Computed values

* M-phase (P21/c) ZrO₂ (001) film with 6 layers of metal ions and vacuum on both sides, 2×1 lateral cell (54 Å²), no adsorbates, 2 substitutional Y at Zr sites and 1 V_O, dopants in the subsurface cation layer: PBEsol on r2SCAN+rVV10 geometries (remark: the same calculation in r2SCAN+rVV10 missed its lab check; includes a lasting rearrangement of the host; the doped film is only metastable with the dopants in the middle) yttrium segregation energy with respect to the slab center (negative values favor segregation) -0.514 eV per Y